DFT results

Compound  System  Method  Remark  Result
gas-phase abstraction pathway from VOCl3 + H to VOCl2 + HCl  -  transition-state theory with Eckart tunneling on PW6B95-D3(BJ)//ωB97X-D3(BJ)  not checked against measurements; a lower saddle may exist  log10 of the rate constant in cm³ molecule⁻¹ s⁻¹ (100 °C, high-pressure limit) -11.3; log10 of the rate constant in cm³ molecule⁻¹ s⁻¹ (200 °C, high-pressure limit) -10.9; log10 of the rate constant in cm³ molecule⁻¹ s⁻¹ (300 °C, high-pressure limit) -10.7; log10 of the rate constant in cm³ molecule⁻¹ s⁻¹ (400 °C, high-pressure limit) -10.5
amorphous Y2Si2O7 network  reaction Si-O + H2O → Si-OH + H-O of one molecule with one Si-O bond, one reaction site chosen for a low transition state: 1.57 Å bond, attacked Si 4-fold coordinated by O, leaving O linked to 1 Si and 1 Y at 139° from the bond  r2SCAN on r2SCAN+rVV10 geometries  the same calculation in r2SCAN+rVV10 missed its lab check on reaction energies; a learned potential made the glass; other bonds change too; the search is unsure in glasses with a metal; the attacked bond doesn't fully break; includes a lasting rearrangement of the glass  reaction energy (from the free gas and the empty glass, negative if favourable) -0.18 eV
α-cristobalite SiO2(101) with 4.9 single silanols per nm²  etch step (*O)2SnF2 + H2O(g) → (*O)SnF2(OH) + *OH (H2O breaking the Sn-O back bond; once the site has reacted with 1 HF; Sn in place of the reacting Si atom; the site also has a dative bond to *OH), 1.63 nm² cell  HSE06-D3(BJ)//r2SCAN+rVV10  r2SCAN+rVV10 missed its lab check on barriers; the saddle covers only part of the step  activation barrier (from the adsorbed state) 1.55 eV; transition-state energy (relative to the separated reactants) 0.55 eV; reverse barrier 0.76 eV
the gas-phase dissociative electron attachment e⁻ + WCl4Br → WCl3Br + Cl⁻  -  B2GP-PLYP-D3(BJ)//ωB97X-D3(BJ)  not checked against measurements  thermochemical threshold energy at 0 K -0.64 eV